{"formula": "hexagonal GaN", "case": "(Sc_Ga + N_i) complex, charge +1, spin 1, about Cs symmetry, nucleus: Ga with 4 N at 1.90 to 1.93 Å, 1.93 Å from the atom with the most spin", "xc": "HSE", "CQ(⁶⁹Ga) [MHz]": 42.2, "η_EFG": 0.21, "net spin within the atom's Voronoi cell [electrons]": 0.039, "s-orbital spin population in the atom's PAW sphere [electrons]": 0.005, "p-orbital spin population in the atom's PAW sphere [electrons]": 0.032, "d-orbital spin population in the atom's PAW sphere [electrons]": 0.014}
{"formula": "beta-Ga2O3", "sg": "#12", "case": "(Be_Ga + Zr_Ga) complex, charge +1, spin 1/2, on the Ga site with 4 O at a mean 1.84 Å and the Ga site with 6 O at a mean 2.00 Å, about C1 symmetry, nucleus: Ga with 6 O at 1.91 to 2.11 Å, 2.11 Å from the atom with the most spin", "xc": "PBEsol on HSE06 geometries", "CQ(⁶⁹Ga) [MHz]": 18.4, "net spin within the atom's Voronoi cell [electrons]": -0.006}